First-principles data

When an O atom (bonded to 3 Ga; 2.73 Å from the defect) at an O vacancy (charge +2; the missing O was bonded to 1 In, 1 Ga and 1 Zn; nearest metals Ga at 2.2 Å, In at 2.3 Å, Zn at 2.3 Å, Zn at 2.7 Å and Zn at 3.2 Å) in amorphous InGaZnO4 (cooled at 3 K/ps) is calculated with r2SCAN (remark: such values missed their lab check; a learned potential made the glass), the ¹⁷O quadrupole coupling constant (C_Q) is 5.17 MHz and the quadrupolar asymmetry parameter ηQ is 0.33.